When the (101̄) face of CoMo in P2₁/m is calculated with r²SCAN, the work function is 4.1 eV.
When MoFe3Au3ZnSn in P3m1 is calculated with r²SCAN, the energy of formation is 0.1 eV/atom.
We ran r²SCAN on Ni₂FeGe₃ in Pnma and found that its bulk modulus is 136 GPa.
When TiY₃O₆ in C2/m is calculated with r2SCAN+U, the energy of formation is -3.7 eV/atom.
When Mo₂Ta₃C₄ in P3̄m1 is calculated with r²SCAN, the bulk modulus is 308 GPa.
When PtSe in P4₂/mmc is calculated with r2SCAN+rVV10, the volume is 21 Å³/atom.
When LiP in P21/c is calculated with r²SCAN, the density is 2.01 g/cm³, the energy above competing phases is -8 meV/atom and the cohesive energy is 3.09 eV/atom. As measured, it has a density of 2.022 g/cm³ (LiAs type, single crystal, X-ray density, X-ray diffraction).
When bismuth oxide in R3 is calculated with r²SCAN, the energy of formation is -1.2 eV/atom. Experimentally, Bi2O3 (P21/c) has a formation enthalpy of -577 kJ/mol (298 K).
When SnAg₂Te₂S in Cmc2₁ is calculated with G₀W₀@r2SCAN (with r2SCAN's spin-orbit coupling added), the calculated least direct gap by G0W0 with spin-orbit coupling is 0.45 eV and the calculated excess of the least direct gap over the band gap by G0W0 with spin-orbit coupling is 0.00 eV.
When TiPd₂O₆ in Cmmm is calculated with r2SCANh, the energy of formation is -1.4 eV/atom.
We ran r2SCAN+rVV10 on TiSr₂SiO₆ in P2₁/c and found that its energy of formation is -3.3 eV/atom.
We ran r2SCAN+rVV10 on AuCu₄PO₄ in I4/m and found that its density is 6.34 g/cm³, its energy above competing phases is 418 meV/atom, its cohesive energy is 4.23 eV/atom and its states at Fermi level is 0.44 per eV per atom.